ZrO2:Sr (Pca2₁, 6.25% cation-site substitution, 3.12% of O sites vacant for charge balance), uniform switching through the tetragonal structure, (001) film, ε_biax = -2%, one quasirandom Zr30Sr2O62 cell
functional: HSE06 on r2SCAN+rVV10 geometries
remark: not checked against measurements; the tetragonal structure is distorted; the reversed state isn't stable
ΔE‡ to reach the t phase: 24.2 meV per formula unit